{"compound": "Ba2CaCuNi2F14", "space_group": "No. 9", "method": "r2SCAN+U shifted to the HSE06 gap", "refractive index at 589 nm for light polarized along b": 1.32, "refractive index at 27° from [001] at a wavelength of 589 nm": 1.60, "real part of the refractive index at 589 nm with the electric field 29° off the a axis": 1.73}